We ran PBE on the (100) surface of GeTiO4 in P-421m (9.1 Å film) and found that its specific surface energy is 0.61 J/m2.
We ran PET-OMat-S (machine-learned potential) on the CoNiSi (100) surface in No. 31 (3.7 Å thick layer) and found that its specific surface energy is 2.06 J/m2.